Computed values

Task: estimate the HSE06 ΔSCF on r2SCAN+rVV10 geometries result for a C atom (bonded to 2 H, O and C) of intact adsorbed EtOH on pristine surface of amorphous HfO₂ (0.84 nm⁻² coverage) (remark: not checked against measurements; one small patch, and a learned potential made the glass; at best metastable, as a reacted form is lower).
Answer: C 1s CLS relative to the free EtOH molecule, C bound to 2 H, O and C -0.37 eV